Computed values

amorphous phase of In-Ga-Zn-O with 2:1:3 cation stoichiometry, H atom (of a hydroxyl; nearest O at 0.996 and 1.66 Å; its O has Zn at 1.94 Å (which has 4 O), Zn at 2.08 Å (4 O), Zn at 2.26 Å (5 O)) at interstitial H (charge -1; as a hydroxyl; nearest metals Zn at 2.3 Å, Zn at 2.3 Å, Zn at 2.5 Å, Zn at 2.6 Å and Zn at 2.8 Å) by HSE06 on r²SCAN geometries (remark: such values missed their lab check, which had only other elements; a learned potential made the glass; metals trap two of the electrons, and in HSE06 such forms are almost never as stable as charge +1; includes a lasting rearrangement of the glass) -> quadrupole coupling C_Q of ²H 0.205 MHz, field-gradient asymmetry η 0.10
4H-SiC, C–Sc defect pair ($\mathrm{C_{i}}$–$\mathrm{Sc_{Si}}$), lowest formation energy configuration for each q by DD-r²SCAN (remark: not checked against measurements) -> transition level above valence band (0/-1) 2.22 eV, pressure coefficient of the transition level's height above the valence band (0/-1) 1 meV/GPa, pressure coefficient of the transition level's depth below the conduction band (0/-1) 2 meV/GPa
HCOOH* → COOH* + H* step on an Ir(111) slab with 2.5 Me-amd per nm² already adsorbed, 1.61 nm² cell, Me-amd: N,N'-dimethylacetamidinate by RPBE//rev-vdW-DF2 (remark: any barrier to entering the layer is left out) -> energy of the transition state relative to the gas-phase reactant 0.63 eV
amorphous In-Ga-Zn oxide (In:Ga:Zn = 10:1:1), O atom (bonded to 4 In at 2.14 to 2.28 Å), defect-free, quenched sample 6 by HSE06 on r²SCAN geometries (remark: such values missed their lab check; a learned potential made the glass) -> quadrupole coupling C_Q of ¹⁷O 3.77 MHz